[PBEsol] Ir₂Si [No. 225]: volume = 14.6 Å³/atom
[HSE06] Rh4BiP3S4 [R3], P1 order with 50% unlike pairs: lattice constant a = 8.164 Å, lattice constant c = 10.08 Å, density = 7.269 g/cm³, mean distance to the nearest neighbour = 2.260 Å
[r²SCAN] IrTl₂Br₅ [No. 123]: density = 6.274 g/cm³, mean distance to the nearest neighbour = 2.772 Å, lattice constant a = 7.252 Å, lattice constant c = 5.036 Å, mean distance from the Tl site to its 10 nearest neighbours = 3.601 Å
[r²SCAN] In₄BSb₅ [No. 166]: energy of formation = 0.25 eV/atom
[r²SCAN] NbZr₄CN₄ [No. 160], under biaxial strain of +1.2% in the (0001) plane: volume = 12.2 Å³/atom
[r²SCAN] Ta₃Hf₂Cr₃C₈ [No. 10] (remark: doubtful): energy of formation = -0.54 eV/atom
[PET-OMat-S (machine-learned potential)] Hf6NiGa2 [P-62m]: shear modulus (Hill average) = 51.38 GPa, Young's modulus (Hill average) = 134.1 GPa, elastic constant C11 = 185.6 GPa, elastic constant C12 = 77.32 GPa, elastic constant C13 = 95.25 GPa, elastic constant C33 = 134.1 GPa
[HSE12s] Ni₉Nb₄Ti₂ [No. 12]: density of states within about 0.4 eV of the Fermi level = 0.691 states/eV per atom
[PBEsol] MoCrIr6 [P4/mmm], -4.5% uniaxial strain along [100]: lattice constant c = 3.886 Å, density = 19.92 g/cm³, mean distance to the nearest neighbour = 2.572 Å, shortest distance from Mo to its first shell of neighbours = 2.579 Å, longest distance from Mo to its first shell of neighbours = 2.707 Å, mean transverse strain = 1.009 %
[PBEsol] PdPt3Si4 [P-1], -3% uniaxial strain along [100]: density of states within about 0.4 eV of the Fermi level = 0.250 states/eV per atom, energy relative to the unstrained cell = 8.996 meV/atom, uniaxial stress, positive in tension = -6.541 GPa
[HSE06] In₃Ni₅ [No. 65], under biaxial strain of +1.6% in the (010) plane (remark: doubtful: the k-mesh, or the interpolation on it, may be too coarse): density of states within about 0.2 eV of the Fermi level = 0.394 states/eV per atom
[PBEsol+DMFT] Mn₂Pd₃Fe₃ [No. 47], under biaxial strain of -0.8% in the (001) plane (remark: not the ground state): largest lasting moment of a d shell in the paramagnet = 3.852 μB, largest instantaneous moment of a d shell = 3.954 μB